First-principles data

Task: estimate the r2SCAN meta-GGA result for MnFe3Ga (P21/m).
Answer: elastic constant C11 222 GPa, elastic constant C12 91.8 GPa, elastic constant C13 77.1 GPa, elastic constant C22 269 GPa, elastic constant C23 47.4 GPa and elastic constant C33 266 GPa

Q: What does r2SCAN meta-GGA give for Ca2Ni3RuSi4 (P-4m2)?
A: The Ni–Si nearest-neighbor distance is 2.33 Å, the Ru–Si nearest-neighbor distance is 2.35 Å and the Ca–Ni nearest-neighbor distance is 3.02 Å.

Task: estimate the r2SCAN meta-GGA result for Cr2CoNi9 (P4/mmm).
Answer: perceptual lightness L* 83, a* (CIELAB colour) 2, CIELAB b* (+ yellow, − blue) -2 and chroma in the CIE L*a*b* colour space 3

Task: estimate the r2SCAN+rVV10 shifted to the HSE06 gap result for RbKMg2P2 (P4mm).
Answer: computed offset of the absorption onset above the band gap 0.11 eV, direct absorption onset at α = 10 μm⁻¹ 3.31 eV, absorption coefficient at 589 nm from direct transitions 0.00 per μm and ideal solar cell efficiency η (thickness L = 0.5 μm, direct absorption) 10.8 %

Q: What does r2SCAN meta-GGA give for HfTiPd6 (P4/mmm) (remark: metallic, and in good metals electrons carry most of the heat)?
A: The Pugh's ductility index (B/G) is 2.10, the longitudinal elastic wave velocity (vl) is 5.22 km s⁻¹, the shear sound velocity is 2.82 km s⁻¹, the vm is 3.14 km s⁻¹, the ΘD is 377 K and the minimum lattice thermal conductivity κ_min is 0.98 W/mK.

Q: What does r2SCAN meta-GGA give for K2Al2O(PO4)2 (P-1)?
A: The oxygen 2p occupation number per atom is 5.1 and the occupied O 2p band centre relative to the VBM is -2.57 eV.

Task: estimate the r2SCAN meta-GGA result for Au6Zn8Ga (R-3).
Answer: Au 5d contribution to N(EF) in states per eV per Au atom 0.053, Zn 3d contribution to N(EF) in states per eV per Zn atom 0.006, Ga 4s contribution to N(EF) in states per eV per Ga atom 0.074 and Ga 4p contribution to N(EF) in states per eV per Ga atom 0.44

Task: estimate the r2SCAN+rVV10 result for CsZnO (Immm).
Answer: absolute value of eQV_zz/h at the zinc nucleus 53.2 MHz, max. NQR freq. (Zn) 15.6 MHz, electric field gradient Vzz at O -1.93 ×10²¹ V/m², O quadrupolar asymmetry parameter ηQ 0.86, absolute value of eQV_zz/h at the oxygen nucleus 1.19 MHz and max. NQR freq. (O) 0.323 MHz

Task: estimate the r2SCAN meta-GGA result for ScMoB4 (Immm).
Answer: mean Bader charge on scandium atoms 1.57 e, mean Bader charge on molybdenum atoms 0.97 e and mean Bader charge on boron atoms -0.64 e

Q: What does r2SCAN+rVV10 give for K2AsBr5 (I4mm)?
A: The As–Br nearest-neighbor distance is 2.33 Å and the K–Br nearest-neighbor distance is 3.53 Å.

Task: estimate the r2SCAN+rVV10 result for Hg2TeS (R3m).
Answer: abs. cross section per particle volume (small sphere in water, 400–700 nm) 12 μm²/μm³ and abs. cross section per particle volume (small sphere in water, 700–1350 nm) 2.5 μm²/μm³

Q: What does r2SCAN+U give for Sr2Fe(PO4)3 (C2/c)?
A: The mean Bader charge on strontium atoms is 1.70 e, the mean Bader charge on iron atoms is 2.07 e, the mean Bader charge on phosphorus atoms is 3.87 e and the mean Bader charge on oxygen atoms is -1.42 e.